DFT results

hexagonal AlTi6SiC4 (P-6m2), +3% (0001) biaxial strain by MACE-MPA-0 (machine-learned potential) => strain energy 27.39 meV atom⁻¹, mean in-plane stress σ_∥ (positive = tensile) 11.08 GPa
monoclinic TiSiO4 (P2), +3% (010) biaxial strain by rigid-ion Morse (force field) => strain energy 6.245 meV atom⁻¹, mean in-plane stress σ_∥ (positive = tensile) 2.434 GPa
tetragonal SnZrSr2O6 (I4/m), -0.8% (100) biaxial strain by PBEsol => strain energy 1.874 meV atom⁻¹, mean in-plane stress σ_∥ (positive = tensile) -2.578 GPa
SnGe9Si6 (P3m1), -0.5% uniaxial strain along [0001] by PBE => strain energy 0.292 meV atom⁻¹, stress along the uniaxial loading direction (positive for tension) -0.759 GPa
orthorhombic Zn2CdMgS4 (Amm2), +3.6% biaxial strain in (010), no Poisson relaxation by PET-OMat-S (machine-learned potential) => strain energy 23.96 meV atom⁻¹, mean in-plane stress σ_∥ (positive = tensile) 4.418 GPa
rhombohedral Sn2ZnCdO6 (R3), +1% (0001) biaxial strain by PBEsol => strain energy 2.244 meV atom⁻¹, mean in-plane stress σ_∥ (positive = tensile) 3.150 GPa
trigonal InScN2 (P-3m1), [0001] axis strained uniaxially by +1.2% by PET-MAD-S 1.6 (machine-learned potential) => strain energy 1.990 meV atom⁻¹, stress along the uniaxial loading direction (positive for tension) 4.356 GPa
tetragonal InSc2N3 (P4/mmm), [001] axis strained uniaxially by +1.5% by PBEsol => strain energy 2.143 meV atom⁻¹, stress along the uniaxial loading direction (positive for tension) 3.790 GPa
monoclinic Al6CuNi3Co2 (Cm), [001] axis strained uniaxially by -4.5% by EAM (force field) => strain energy 7.464 meV atom⁻¹, stress along the uniaxial loading direction (positive for tension) -4.039 GPa
monoclinic NbTaSe5 (Cm), [001] axis strained uniaxially by -3% by PBE => strain energy 2.729 meV atom⁻¹, stress along the uniaxial loading direction (positive for tension) -0.726 GPa
CdTe, -2.4% (001) biaxial strain by SCAN => strain energy 5.383 meV atom⁻¹, mean in-plane stress σ_∥ (positive = tensile) -1.053 GPa
CuPt-ordered GaAlAs2 (R3m), +1% biaxial strain in the (0001) plane by PBE+D3(BJ) => strain energy 2.202 meV atom⁻¹, mean in-plane stress σ_∥ (positive = tensile) 1.516 GPa
orthorhombic Mo2Hf2CN (Cmmm), +3% (010) biaxial strain by MACE-MPA-0 (machine-learned potential) => strain energy 30.86 meV atom⁻¹, mean in-plane stress σ_∥ (positive = tensile) 11.11 GPa
rhombohedral AgBiSe2 (R-3m), -1.2% biaxial strain in the (11-20) plane by SevenNet-0 (machine-learned potential) => strain energy 1.581 meV atom⁻¹, mean in-plane stress σ_∥ (positive = tensile) -0.848 GPa
wurtzite InSb, [1-100] axis strained uniaxially by -0.75% by PET-OMAD-S (machine-learned potential) => strain energy 0.305 meV atom⁻¹, stress along the uniaxial loading direction (positive for tension) -0.370 GPa
SiGe (P3m1), +1% biaxial strain in the (0001) plane by Tersoff (force field) => strain energy 2.619 meV atom⁻¹, mean in-plane stress σ_∥ (positive = tensile) 1.943 GPa
Pb2SiSe4 (P21/c), +1% uniaxial strain along [001] by r²SCAN => strain energy 0.174 meV atom⁻¹, stress along the uniaxial loading direction (positive for tension) 0.201 GPa
orthorhombic Ta2AsP (Imm2), -2.25% biaxial strain in (001), no Poisson relaxation by PET-MAD-S 1.6 (machine-learned potential) => strain energy 23.68 meV atom⁻¹, mean in-plane stress σ_∥ (positive = tensile) -10.80 GPa
W4SeS7 (R3m), +1% biaxial strain in the (0001) plane, other dimensions held by GFN1-xTB (tight binding) => strain energy 2.502 meV atom⁻¹, mean in-plane stress σ_∥ (positive = tensile) 2.305 GPa
TiMn5Sn2 (Amm2), +3% biaxial strain in the (100) plane, other dimensions held by PET-OMat-S (machine-learned potential) => strain energy 11.83 meV atom⁻¹, mean in-plane stress σ_∥ (positive = tensile) 3.896 GPa
Sr2BiTaO6 (Amm2), +4.5% shear strain between [001] and [100] by PBEsol => strain energy 0.772 meV atom⁻¹, τ_shear 0.342 GPa
Sb3As (R-3m), +3% biaxial strain in the (0001) plane by PBE => strain energy 14.85 meV atom⁻¹, mean in-plane stress σ_∥ (positive = tensile) 2.534 GPa
tetragonal TiZrPb2O6 (P4mm), +1% (001) biaxial strain by PET-OMAD-S (machine-learned potential) => strain energy 1.480 meV atom⁻¹, mean in-plane stress σ_∥ (positive = tensile) 1.795 GPa
monoclinic Al4Mg3 (C2/m), +1% (001) biaxial strain by r²SCAN (remark: doubtful: it includes the strain energy of another functional's geometry) => strain energy -0.961 meV atom⁻¹